DFT results

compound; space group; system; functional; remark; result
monoclinic MgCdTeS; Cm; -; LDA; doubtful: it includes the strain energy of another functional's geometry; excess enthalpy over a mechanical mixture of Cm MgCdTe2 and Cm MgCdS2 48.09 meV per atom
orthorhombic ScNbO4; Cmcm; -; r2SCAN; -; atomic volume 14.2 A^3/atom
rhombohedral MnGa; R-3m; Re_Mn (site 1 of 3), 1 out of 13; PBEsol+DMFT; -; "largest screened d-shell local moment in the paramagnetic phase 3.004 Bohr magnetons; maximum short-time (τ = 0) d-shell moment 3.299 Bohr magnetons"
tetragonal WCo2Al; P4/mmm; -; r2SCAN+SOC; -; mean density of states in a window of roughly ±0.4 eV centred on EF 0.482 states/eV per atom